crystal; case; method; remark; result
reaction H2* + I* → HI* + H* on Al-terminated D023-ZrAl3(110); -; rev-vdW-DF2; -; "H-H distance in the transition state (breaking bond) 1.35 Å; H-I distance in the transition state (forming bond) 1.75 Å; magnitude of the transition state's imaginary frequency (rigid slab) 608 cm-1; net Bader charge on the adsorbate in the transition state -0.81 e; zero-point correction to the forward barrier -0.06 eV"
H2* → 2 H* on Me-amd-precovered Ir(111) (2.5 Me-amd nm⁻²); 1.61 nm² cell, Me-amd: N,N'-dimethylacetamidinate; rev-vdW-DF2; the saddle is mainly another motion than the bond's breaking; "H-H distance in the transition state (breaking bond) 0.78 Å; magnitude of the transition state's imaginary frequency (rigid slab) 413 cm-1; net Bader charge on the adsorbate in the transition state 0.00 e; zero-point correction to the forward barrier -0.01 eV"